Calculated properties

SevenNet-l3i5 (machine-learned potential) predicts that a Nb substitutional on Mo in molybdenum mononitride [P3m1, no. 156] (substituted fraction x = 1/18) has an energy of substitution of -1.4 eV.

r2SCAN predicts that a neutral vanadium-on-Si antisite defect in vanadium disilicide [I4/mmm, no. 139] (V-rich case, periodic cell with 27 atoms) has a formation energy E_f of 0.3 eV.

r2SCAN+SOC predicts that the (100) surface of CaLaZn [I4mm] (9.0 Å film) has a near-Fermi-level density of states (DOS, window half-width ≈ 0.2 eV) of 1.117 states/eV per atom.

PBEsol gives a (110) slab of Pd8AgGa2 [C2/m, no. 12] (7.6 Å thick film) an electron work function of 4.7 eV.

vdW-DF predicts that an ultrathin sheet of In2Ga2Se3Te [Pm, no. 6] (1L) (remark: doubtful) has an ionization potential (IP) of 6.0 eV.

r2SCAN gives a Sr substitutional on La in BaLaNO [R3m, no. 160] (substituted fraction x = 1/7) (remark: doubtful) a cell spin magnetic moment of 1 Bohr magnetons.

r2SCAN gives the (100) surface of Pb2CdS3 [Imm2] (8.4 Å film) an E_surf of 0.3 J/m^2.

r2SCAN gives a neutral Sc vacancy (next to 12 Fe and 4 Sc) in MgSc3Fe8 [R3m, no. 160] (relative to the pure elements, supercell of 36 atoms) a formation energy E_f of 3.8 eV.

r2SCAN predicts that the (11-20) surface of SrZnBiH [P3m1] (13.5 Å film) has an ionization potential (IP) of 4.4 eV.

r2SCAN predicts that a (100) slab of CaZrIr2Al [I-4m2, no. 119] (8.4 Å thick film) has an electron work function of 3.6 eV.

MS-B86bl predicts that Li2InSbSe4 [I-4m2, no. 119] (remark: doubtful: the cell and its end members may not have kept one structure) has a mixing energy relative to LiInSe2 and LiSbSe2 in the I41/amd structure of 5.311 meV/atom.

r2SCAN gives a Cd substitutional on Na in NaMgSb [P4/nmm, no. 129] (Cd doping level: 25%) an a-axis length of 4.636 Å, a lattice parameter c of 7.465 Å, an average bond length at the dopant site (13 nearest neighbors) of 3.555 Å and an atomic volume change ΔΩ/Ω_0 of -2.509 %.

r2SCAN predicts that a neutral Sc-on-Ni antisite in ScNiAlO4 [Imma] (28-atom cell, from the pure elements) (remark: not the ground state) has a formation energy E_f of -4.2 eV.

LDA predicts that a neutral H interstitial in Ti4NbMo3C4 [R3m] (24-atom cell, from the pure elements) (remark: doubtful: it includes the strain energy of another functional's geometry) has a formation energy E_f of -1.1 eV.

PET-OMat-S (machine-learned potential) gives a (101) slab of IrAuSn4 [P4/mmm, no. 123] (7.5 Å thick film) an E_surf of 0.4 J/m^2.

PBEsol predicts that Mg2LaY2 [Cmcm, no. 63] has a near-Fermi-level density of states (DOS, window half-width ≈ 0.2 eV) of 1.167 states/eV per atom, a modulus of rigidity (Hill average) of 21.17 GPa, a modulus of elasticity (Hill average) of 53.99 GPa, a Poisson's ratio (Voigt–Reuss–Hill average) of 0.276, a longitudinal sound velocity v_l (polycrystalline) of 4.018 km/s and a transverse sound velocity v_t of the polycrystalline aggregate of 2.237 km/s.

HISS gives the (100) surface of Hg3Zn2Te5 [I-4m2] (8.9 Å film) an ionization potential (IP) of 5.6 eV.

HSE06 predicts that a neutral Mg-on-Zn antisite defect in MgCdZn2O4 [Cmmm, no. 65] (simulation box of 32 atoms) has a theoretical widest DOS gap near the Fermi level E_F of 2.849 eV and a theoretical HOMO-LUMO gap of 2.849 eV.

HSE06 predicts that Zr6VGa2 [P-62m, no. 189] has a near-Fermi-level density of states (DOS, window half-width ≈ 0.2 eV) of 0.657 states/eV per atom.

PBEsol predicts that a (010) slab of KHfO3 [C2/c, no. 15] (11.4 Å thick film) has an EA of 2.4 eV.

HSE06 gives W2Ir3Co3 [Amm2, no. 38] a cell spin magnetic moment of 16.22 Bohr magnetons and a maximum local spin moment of 1.838 Bohr magnetons.

PBEsol predicts that a (10-10) slab of TiTaC2 [P-3m1, no. 164] (6.3 Å thick film) has a near-Fermi-level density of states (DOS, window half-width ≈ 0.2 eV) of 0.384 states/eV per atom.

r2SCAN gives cobalt monoselenide [R3m, no. 160] an a-axis length of 9.858 Å and a lattice parameter c of 3.264 Å.

HSE06 predicts that molybdenum(VI) nitride trichloride [P-1, no. 2] has a theoretical widest DOS gap near the Fermi level E_F of 2.699 eV and a theoretical HOMO-LUMO gap of 2.699 eV.